{"compound": "Na3Sr2EuBiP2", "space_group": "Amm2", "system": "151Eu Mössbauer spectrum", "method": "r2SCAN+rVV10", "isomer shift against EuF3 (Eu) [mm/s]": -11.4, "quadrupole coupling (Eu) [mm/s]": 18.03, "field gradient Vzz (Eu) [×10²¹ V/m²]": 14.3, "field gradient's asymmetry (Eu)": 0.08}